* MnCo2Bi3S6 (space group C2/m): DFT (PBEsol) energy of mixing from MnBiS2 and CoBiS2 in the R-3m structure 21.25 meV/atom, Poisson's ratio (Hill average) 0.410, longitudinal speed of sound in a polycrystal 3.993 km/s, transverse speed of sound in a polycrystal 1.558 km/s, elastic Debye temperature 195.2 K